First-principles data

monoclinic gallium oxide, N–Li defect pair (N_{O}–Li_{Ga}), charge +2, spin 1/2, on the Ga site with 4 O at a mean 1.84 Å and the O site with 3 Ga at a mean 1.87 Å, about C1 symmetry, nucleus: N with 2 O at 1.33 to 1.34 Å, 1 Ga at 2.06 Å and 1 Li at 2.15 Å, part of the defect and with the most spin by DD-PBE0 on HSE06 geometries → isotropic part of the nitrogen-14 hyperfine tensor 45.0 MHz, ¹⁴N anisotropic hyperfine constant b (A∥ = a + 2b) 34.9 MHz, quadrupolar coupling constant CQ for nitrogen-14 4.41 MHz, net spin within the atom's Voronoi cell 0.568 electrons